- strontium bismuth gold telluride SrBiAuTe3 [P2_1/m, monoclinic]: r²SCAN+rVV10 formation enthalpy -0.73 eV per atom
- palladium tin selenide Pd8Sn2Se [C2/m, monoclinic]: r²SCAN formation enthalpy -0.38 eV per atom
- BaLaON [Pmc21]: r²SCAN formation enthalpy -2.06 eV per atom
- Ba4Ir [Cmmm]: r²SCAN+rVV10 formation enthalpy -0.17 eV per atom
- Fe5Co4Ge [C2/m]: r²SCAN formation enthalpy -0.18 eV per atom
- Ta6Al8O27F [P1, triclinic]: r²SCAN formation enthalpy -3.16 eV per atom
- BaMgPd2 intermetallic [R-3m, rhombohedral]: r²SCAN formation enthalpy -0.58 eV per atom
- La3RhIr2Sn3 [P-62m]: r²SCAN formation enthalpy -0.90 eV per atom
- AlGaMgTe3Se [P1, triclinic]: r²SCAN+rVV10 formation enthalpy -0.72 eV per atom
- AmBiCaBaO6 [P-1, triclinic]: r²SCAN formation enthalpy -2.51 eV per atom
- manganese gold antimonide MnAuSb2 [Pm, monoclinic]: r²SCAN formation enthalpy -0.06 eV per atom
- calcium yttrium hafnium phosphide Ca2YHfP4 [P2/m, monoclinic]: r²SCAN formation enthalpy -1.43 eV per atom